Calculated properties

## CF2N2Sr2 (P-3m1)
r2SCAN+rVV10 results
calculated energy gap: 4.03 eV

## VSb3C8N8H20F24 (P1)
hybrid DFT (HSE06) results
calculated energy gap: 4.55 eV

## Sr3Ga2O6 (R-3c)
hybrid DFT (HSE06) results
calculated energy gap: 4.56 eV

## ScZr9Al2 (P4/mmm)
DFT (r2SCAN) results
calculated energy gap: 0.00 eV

## hafnium tin antimonide Hf2SnSb3 (Pmn21)
r2SCAN+rVV10 results
calculated energy gap: 0.00 eV

## calcium zirconium nitride CaZrN2 (I41/amd)
hybrid DFT (HSE06) results
calculated energy gap: 0.94 eV

## TiSn7O16 (Immm)
hybrid DFT (HSE06) results
calculated energy gap: 3.39 eV

## K2O9Si3Zr (P63/m)
hybrid DFT (HSE06) results
calculated energy gap: 6.60 eV